We ran ωB97M-V//ωB97X-D3(BJ) on the gas-phase formation of In(SiH₃)Cl₂ and HCl from InCl₃ and SiH₄ by silylation (remark: not checked against measurements) and found that its reaction enthalpy at 298 K is 54.0 kJ/mol, its Gibbs energy of reaction at 100 °C and 1 bar is 46.7 kJ/mol, its Gibbs energy of reaction at 200 °C and 1 bar is 45.0 kJ/mol, its Gibbs energy of reaction at 300 °C and 1 bar is 43.1 kJ/mol and its Gibbs energy of reaction at 400 °C and 1 bar is 41.3 kJ/mol.
When the gas-phase protolysis RuCl4 + CH3OH → Ru(CH3O)Cl3 + HCl is calculated with transition-state theory with Eckart tunneling on r2SCAN-D4//ωB97X-D3(BJ) (remark: the same calculation in ωB97M-V missed its lab check on rates; a ground state's spin is unsure), the log10 of the rate constant in cm³ molecule⁻¹ s⁻¹ (100 °C, high-pressure limit) is -15.2, the log10 of the rate constant in cm³ molecule⁻¹ s⁻¹ (200 °C, high-pressure limit) is -14.8, the log10 of the rate constant in cm³ molecule⁻¹ s⁻¹ (300 °C, high-pressure limit) is -14.5 and the log10 of the rate constant in cm³ molecule⁻¹ s⁻¹ (400 °C, high-pressure limit) is -14.3.
We ran PBE0-D3(BJ)//ωB97X-D3(BJ) on the gas-phase dissociative electron attachment e⁻ + RhF2Cl → RhF2 + Cl⁻ (remark: not checked against measurements) and found that its thermochemical threshold energy at 0 K is -1.43 eV.
We ran HSE06-D3(BJ)//r2SCAN+rVV10 with a ωB97M-V cluster correction on the etch step (*O)(*Si)(*SiCl)SiCl + HCl(g) → (*O)(*SiCl)SiCl2 + *SiH (HCl breaking the Si-Si back bond; O inserted in one of its back bonds) on Cl/Si(100)-(2×1) with Cl-Si-Si-Cl dimers (A_cell = 1.18 nm²) (remark: r2SCAN+rVV10 missed its lab check on barriers; a lower path may exist) and found that its activation barrier (from the adsorbed state) is 2.19 eV, its transition-state energy (relative to the separated reactants) is 2.05 eV, its reverse barrier is 2.69 eV and its overall barrier (largest rise from any state to a later one) is 2.19 eV.
When one additional Cl atom incorporated in an amorphous Ru₅₀Ta₅₀ matrix (averaged over supercells, no ZPE correction) is calculated with PBEsol on rescaled r2SCAN geometries (remark: not checked against measurements; an unconverged hop may be higher; for H in metallic glasses such barriers are mostly above the measured ones; a learned potential made the glass), the activation energy of permeation (per atom, from Cl2 gas) is 2.67 eV.
We ran rev-vdW-DF2 on Al(C₂H₅)₂F adsorbate on RuAl(100), Al-terminated (remark: this method missed its lab check on binding energies) and found that its harmonic free energy of adsorption at 10 Pa (200 °C) is -0.61 eV, its harmonic free energy of adsorption at 10 Pa (300 °C) is -0.31 eV and its harmonic free energy of adsorption at 10 Pa (400 °C) is -0.01 eV.
We ran HSE06 at r2SCAN's lattice on a F dopant on an O site in quartz (silica) in P3₂21, trigonal (charge -1, C1 symmetry, atom: the defect's F, with 1 Si as neighbours) and found that its single-atom (Einstein) wavenumber (stiffest axis, with all other atoms held) is 542 cm-1.
We ran PBEsol ΔSCF on r2SCAN+rVV10 geometries on an F atom (bonded to Si) of intact adsorbed SiF4 on amorphous HfO2 with 6.7 OH per nm² (coverage 0.84 per nm²) (remark: not checked against measurements; one small patch, and a learned potential made the glass) and found that its core-level F 1s binding-energy shift (relative to F bonded to Si in gaseous SiF4) is -4.70 eV.
We ran transition-state theory on CCSD(T)//PBE0-D3(BJ) on the gas-phase reaction InMe2(vinyl) → InHMe2 + C2H2 (remark: not checked against measurements) and found that its log10 of the high-pressure rate constant in s⁻¹ (200 °C) is -11.1, its log10 of the high-pressure rate constant in s⁻¹ (300 °C) is -6.9 and its log10 of the high-pressure rate constant in s⁻¹ (400 °C) is -3.8.
When Al-terminated Al₃Ta(110) with an adlayer of NH (slab cell with a surface area of 1.4 nm²) is calculated with RPBE//rev-vdW-DF2 (remark: not checked against measurements), the mean formation energy per adsorbate (0.7 per nm², against NH3(g) and H2(g)) is -0.43 eV, the mean formation energy per adsorbate (2.2 per nm², against NH3(g) and H2(g)) is -0.43 eV and the mean formation energy per adsorbate (4.3 per nm², against NH3(g) and H2(g)) is -0.32 eV.
We ran B2GP-PLYP-D3(BJ)//ωB97X-D3(BJ) on the gas-phase dissociative electron attachment e⁻ + ZnMePh → ZnPh + CH3⁻ (remark: not checked against measurements) and found that its thermochemical threshold energy at 0 K is 3.13 eV.
We ran a collision-limit estimate on r2SCAN-D4//PBE0-D3(BJ) on the gas-phase reaction BMe2Cl → BMeCl + Me (remark: not checked against measurements) and found that its log10 of an upper bound on the high-pressure rate constant in s⁻¹ (200 °C) is -25.8, its log10 of an upper bound on the high-pressure rate constant in s⁻¹ (300 °C) is -18.0 and its log10 of an upper bound on the high-pressure rate constant in s⁻¹ (400 °C) is -12.5.